Simulation summary

amorphous Si3N4 with NH2 and NH site densities of 4.3 and 4.3 nm⁻², respectively, vs. amorphous SiO2 with an OH site density of 4.1 nm⁻², initial uptake of HfCl4 after the inhibitor trimethoxy(propyl)silane (100 Pa; a layer with a one-molecule gap in each cell wherever it stays), p_precursor = 10 Pa; transition-state theory on HSE06-D3(BJ)//r2SCAN+rVV10 (no better than guessing on published processes) (remark: r2SCAN+rVV10 missed its lab check on sticking probabilities; first steps on ideal surfaces, not a film's selectivity; one patch of a glass that a learned potential made; the slab has a lower form; this approach missed its lab check on selectivity; uptake on Si3N4 may be too high); log10 of the ratio of the uptake rate on Si3N4 to that on SiO2 at 150 °C 0.0; log10 of the ratio of the uptake rate on Si3N4 to that on SiO2 at 250 °C 0.0; log10 of the ratio of the uptake rate on Si3N4 to that on SiO2 at 350 °C 0.0